First-principles data

## Ni12Ag3Sn (#123)
GGA-PBEsol results
N(E) within ~0.4 eV of E_F: 1.391 states/eV per atom
degree of spin polarisation around E_F: -39.98 %
maximum local spin moment: 0.541 μ_B

## Nb4N3 (#65)
PET-MAD-S 1.6 (machine-learned potential) results
ΔH_f: -1.15 eV/atom

## HfZrIrCo (#216)
GGA-PBEsol results
remark: not the ground state; without LO-TO splitting
maximum zone-center phonon frequency (no LO-TO splitting): 199 cm-1

## CaBi2GeO6 (R3), on the lattice of CaBi2NbO6
G0W0+BSE results
50th-percentile optical transition energy: 5.825 eV

## Mn2Mo3Pt2Ni3 (#123)
PET-OMat-S (machine-learned potential) results
isotropic shear modulus μ (Hill approximation): 84.82 GPa
polycrystalline Young's modulus (Hill): 222.4 GPa
elastic stiffness coefficient c11: 320.9 GPa
elastic stiffness coefficient c12: 62.76 GPa
elastic stiffness coefficient c13: 182.8 GPa
elastic stiffness coefficient c33: 315.3 GPa

## KVSe2 (#194), using the KNbSe2 cell parameters
GGA-PBEsol results
elastic stiffness coefficient c33: 107.4 GPa
elastic stiffness coefficient c44: 30.08 GPa
Poisson's ratio from the Hill-averaged bulk and shear moduli: 0.203
isotropic aggregate V_P: 4.382 km/s
polycrystalline transverse sound velocity: 2.676 km/s
Debye characteristic temperature from elastic data: 313.0 K

## Lu9Al3O2 (P-3m1)
GGA-PBEsol results
ΔH_f: -1.01 eV/atom

## Sn3HgSTe3 (#160)
HSE results
calculated band gap E_g: 0.00 eV

## BaHfV2O8 (#164)
r²SCAN results
ΔH_f: -3.16 eV/atom

## Zr2Cu3AgSi4 (#21)
PET-OMAD-S (machine-learned potential) results
ΔH_f: -0.46 eV/atom

## PbCd2SnS4 (Pmmm)
LAK results
calculated band gap E_g: 0.00 eV

## LaPdAl (#187)
rSCAN results
ΔH_f: -0.77 eV/atom

## Zr3Pd2Cu (#65), using the Zr3Co2Cu cell parameters
vdW-DF3-opt2 results
N(E) within ~0.2 eV of E_F: 1.079 states/eV per atom

## MgCuGaTe3 (#8)
DFT-LDA results
remark: doubtful
electron band mass: 0.08 m₀

## alpha-TiAu, under biaxial strain of +3% in the (110) plane
HSE results
N(E) within ~0.2 eV of E_F: 0.405 states/eV per atom
mean carrier speed at the Fermi energy: 5.692 10⁵ m/s

## cubic BaTiO3 (Pm-3m)
GW (G0W0@PBE) results
calculated smallest direct gap: 3.169 eV
observed: band gap 3.41 eV (thermal gap from high-temperature equilibrium conductivity (above 600 C), conductivity minimum vs PO2)